{"compound": "Sc2ZnSi", "space_group": "No. 123", "system": "pressurized to 4.5 GPa", "method": "DFT (PBEsol)", "a [Å]": 3.287, "c [Å]": 6.208, "density ρ [g/cc]": 4.541, "mean NN distance [Å]": 2.791, "shortest bond length from Si to its first coordination sphere [Å]": 2.788, "longest Si bond length in the first coordination shell [Å]": 3.287}
{"compound": "Co2SiO4", "space_group": "Fd-3m", "system": "+1% biaxial strain in the (001) plane, other dimensions held", "method": "DFT (PBE)", "mean NN distance [Å]": 1.794, "shortest bond length from Si to its first coordination sphere [Å]": 1.670, "longest Si bond length in the first coordination shell [Å]": 1.670}
{"compound": "aluminium phosphide", "space_group": "No. 187", "method": "DFT (r2SCAN)", "volume per atom [Å³ per atom]": 17}
{"compound": "IrCoSi2", "space_group": "P21", "method": "DFT (PBE)", "shortest bond length from Si to its first coordination sphere [Å]": 2.343, "longest Si bond length in the first coordination shell [Å]": 2.956}